Calculated properties

We ran r2SCAN on PtSbS (P213) and found that its free-carrier plasma frequency is 2.6 eV, its root-mean-square Fermi velocity is 0.31 ×10⁶ m/s, its electronic density of states N(EF) for both spin directions is 0.54 per eV per atom, its electron–phonon mass-enhancement parameter λ is 0.61, its electron-phonon coupling parameter for transport is 0.59 and its λtr-weighted median phonon energy is 15 meV.